First-principles data

## Na3LaPu2Te6 (C2/m)
r2SCAN+rVV10 results
magnetic moment on the plutonium atom: 4.96 μ_B

## Ag$_{3}$(O$_{2}$)F$_{2}$ (C2/m)
r²SCAN results
magnetic moment on the oxygen atom: 0.28 μ_B

## YbCmV$_{2}$O$_{8}$ (I$\bar{4}$m2)
r²SCAN results
magnetic moment on the ytterbium atom: -0.93 μ_B
μ$_{Cm}$: 6.37 μ_B

## Ni$_{2}$RhZn (Cmmm)
r²SCAN results
magnetic moment on the nickel atom: 0.39 μ_B
magnetic moment on the rhodium atom: 0.27 μ_B

## FePd$_{2}$Pt (P4/mmm)
r²SCAN results
magnetic moment on the iron atom: 3.35 μ_B
magnetic moment on the palladium atom: 0.35 μ_B
magnetic moment on the platinum atom: 0.12 μ_B

## Rh2IrO6 (P42/mnm)
r²SCAN results
magnetic moment on the iridium atom: 0.18 μ_B

## Na2AgNiF6 (P21/c)
r2SCAN+U results
magnetic moment on the silver atom: -0.53 μ_B
magnetic moment on the nickel atom: 1.67 μ_B

## RhIrB (Fdd2)
r²SCAN results
magnetic moment on the rhodium atom: 0.19 μ_B
magnetic moment on the iridium atom: 0.05 μ_B

## La$_{2}$Co$_{15}$Cu$_{2}$ (R$\bar{3}$m)
r²SCAN results
magnetic moment on the lanthanum atom: -0.22 μ_B
magnetic moment on the copper atom: 0.04 μ_B

## Cs$_{3}$Ag$_{2}$YF$_{9}$ (P$\bar{3}$m1)
r²SCAN results
magnetic moment on the silver atom: 0.31 μ_B

## CaLaNi (Immm)
r2SCAN+rVV10 results
magnetic moment on the lanthanum atom: 0.05 μ_B
magnetic moment on the nickel atom: 0.11 μ_B

## Ta$_{8}$Co (I4/mmm)
r²SCAN results
magnetic moment on the cobalt atom: 1.40 μ_B

## RaVSeS$_{2}$ (Amm2)
r2SCAN+rVV10 results
magnetic moment on the vanadium atom: 1.21 μ_B
magnetic moment on the selenium atom: -0.12 μ_B

## Cu$_{3}$Ti$_{4}$O$_{12}$ (Im$\bar{3}$)
r²SCAN results
magnetic moment on the copper atom: 0.22 μ_B
magnetic moment on the titanium atom: 0.04 μ_B

## PuAmO$_{3}$ (Pnma)
r2SCAN+U results
magnetic moment on the plutonium atom: 3.97 μ_B
magnetic moment on the americium atom: 5.81 μ_B

## Ni$_{5}$Pt$_{2}$Cu$_{2}$ (C2/m)
r²SCAN results
magnetic moment on the platinum atom: 0.27 μ_B
magnetic moment on the copper atom: 0.03 μ_B

## C10H10Br2Cl4CoN2 (P-1)
r2SCAN+rVV10 results
magnetic moment on the cobalt atom: 2.49 μ_B

## Ni$_{3}$Cr$_{2}$O$_{8}$ (C222$_{1}$)
r2SCAN+U results
magnetic moment on the chromium atom: -0.81 μ_B

## Eu(SH)I (P6$_{3}$mc)
r2SCAN+rVV10 results
magnetic moment on the europium atom: 6.86 μ_B

## UHg<sub>3</sub>Se<sub>2</sub>Cl<sub>6</sub> (No. 12)
r2SCAN+rVV10 results
magnetic moment on the uranium atom: 1.87 μ_B

## CeRu3Si2 (P6/mmm)
r²SCAN results
magnetic moment on the cerium atom: 0.66 μ_B
magnetic moment on the ruthenium atom: -0.10 μ_B

## AgPuF5 (C2/c)
r2SCAN+U results
magnetic moment on the plutonium atom: 3.49 μ_B

## europium(II) hydride (P6$_{3}$/mmc)
r²SCAN results
magnetic moment on the europium atom: 6.58 μ_B

## La$_{4}$Ni$_{3}$FeO$_{12}$ (P$\bar{1}$)
r2SCAN+U results
magnetic moment on the iron atom: 3.65 μ_B